DFT results

ordered PtSi₀.₂₅Ge₀.₇₅ in Pm, no. 6, Ag_{Pt} (site 3 of 4), dopant: Ag, 12.5%
functional: r²SCAN
DOS within ~0.4 eV of E_F: 0.275 states/eV per atom

NbCo₂ in Fd3̄m, no. 227
functional: GGA-PBEsol
DOS within ~0.4 eV of E_F: 1.510 states/eV per atom